ScPdSn (No. 216), lattice parameters set to ThPdSn values
functional: r²SCAN+rVV10
calculated band gap: 0.00 eV